First-principles data

9R-RuBaO<sub>3</sub> by WC => DOS near E<sub>F</sub> (about ±0.4 eV) 0.600 states/eV per atom
NiCu5Al4 (space group P3m1) by LDA => DOS near E<sub>F</sub> (about ±0.4 eV) 0.493 states/eV per atom